First-principles data

| Formula | Space group | System | observed | Functional | Remark | Surface energy σ [J/m²] |
|---|---|---|---|---|---|---|
| MgZn3S3Se | P3m1 | (11-20) surface, 5.8 Å film | - | DFT (LDA) | doubtful: it includes the strain energy of another functional's geometry | 0.69 |
| TiPdSi | P-62m | (10-10) surface, 3.7 Å film | - | MS-B86bl | doubtful: it includes the strain energy of another functional's geometry | 2.10 |
| anatase titanium dioxide(101) surface | - | thickness t = 14.0 Å | TiO2 (anatase, I41/amd): mean surface energy = 0.74 J/m² (anhydrous surface) | SevenNet-l3i5+D3(BJ) (machine-learned potential) | - | 0.81 |
| LaFeF6 | Fm-3m | (001) surface, 8.5 Å film | - | MACE-MPA-0 (machine-learned potential) | - | 0.56 |